Computed values

| crystal | case | theory | remark | harmonic wave number of the lowest-energy mode in the band [1/cm] | highest harmonic frequency in the band [1/cm] | harmonic IR band position for out-of-plane polarization [1/cm] | harmonic vibrational wavenumber for polarisation in the surface plane [1/cm] |
|---|---|---|---|---|---|---|---|
| SiO2(101) (α-cristobalite, 4.9 single silanols/nm²) | band of the antisymmetric C-H stretch of CH3 bonded to Si (6 modes per cell) at the reacting site before the step O-SiMe3* + Al2Me6 → O-Al2Me5* + SiMe4 (earlier: SiMe3(NMe2) binds at O-H and loses NMe2 as HNMe2), slab model with a cell area of 1.6 nm² | r²SCAN+rVV10 | such values missed their lab check in r2SCAN+rVV10 | 3089 | 3098 | 3097 | 3091 |